## FeAl2Si (P63/mmc)
SevenNet-l3i5 (machine-learned potential) results
elastic stiffness constant C44: 49.04 GPa
Poisson's ratio (Voigt–Reuss–Hill average): 0.325
v_L (polycrystal): 6.932 km s⁻¹
v_t (polycrystal): 3.530 km s⁻¹
elastic Debye temperature θ_D: 493.9 K

## Sb2AlP2As (P-3m1)
DFT-PBEsol results
elastic stiffness constant C44: 61.29 GPa
direction-averaged Drude plasma frequency: 6.038 eV
intraband plasma frequency ω_p (E ∥ ab): 5.947 eV
intraband plasma frequency ω_p (E ∥ c): 6.218 eV
orientation-averaged ρλ product: 12.81 10⁻¹⁶ Ω m²
ρλ figure of merit for basal-plane transport: 13.15 10⁻¹⁶ Ω m²

## ordered Mg0.2Cd0.8O (I4/m)
SevenNet-0 (machine-learned potential) results
elastic stiffness constant C44: 55.23 GPa
Poisson's ratio (Voigt–Reuss–Hill average): 0.346
v_L (polycrystal): 5.285 km s⁻¹
v_t (polycrystal): 2.567 km s⁻¹
elastic Debye temperature θ_D: 365.7 K

## Cs2CoS2F (P-3m1)
PET-OMAD-S (machine-learned potential) results
elastic stiffness constant C44: 29.10 GPa
Poisson's ratio (Voigt–Reuss–Hill average): 0.277
v_L (polycrystal): 4.213 km s⁻¹
v_t (polycrystal): 2.338 km s⁻¹
elastic Debye temperature θ_D: 281.1 K

## MnFe2Pt3 (P4/mmm)
DFT-r2SCAN results
remark: not the ground state
elastic stiffness constant C44: 82.24 GPa
largest on-site spin moment: 4.144 Bohr magnetons

## B2 ScPt (Pm-3m)
DFT (LDA) results
elastic stiffness constant C44: 60.85 GPa
Poisson's ratio (Voigt–Reuss–Hill average): 0.373
v_L (polycrystal): 4.326 km s⁻¹
v_t (polycrystal): 1.945 km s⁻¹
elastic Debye temperature θ_D: 255.0 K
measured: Debye temperature 227 K (CsCl type, calorimetric, extrapolated to 0 K)

## SrNi4O8 (R-3m)
MACE-MPA-0 (machine-learned potential) results
remark: doubtful: the cell is unstable against strain in DFT
elastic stiffness constant C44: 36.81 GPa
Poisson's ratio (Voigt–Reuss–Hill average): 0.321
v_L (polycrystal): 6.809 km s⁻¹
v_t (polycrystal): 3.499 km s⁻¹
elastic Debye temperature θ_D: 498.4 K

## TiRhAs (F-43m)
DFT-PBEsol results
elastic stiffness constant C44: 75.88 GPa
Poisson's ratio (Voigt–Reuss–Hill average): 0.345
v_L (polycrystal): 5.767 km s⁻¹
v_t (polycrystal): 2.807 km s⁻¹
elastic Debye temperature θ_D: 369.2 K